Computed values

- GeTe, sheet: DFT-PBE average in-plane Young's modulus of the sheet 33.21 N/m
- W<sub>3</sub>MoS<sub>2</sub>Se<sub>6</sub> (P3m1), under biaxial strain of -0.8% in the (0001) plane: PBE+D3(BJ) volume 18.9 Å³ per atom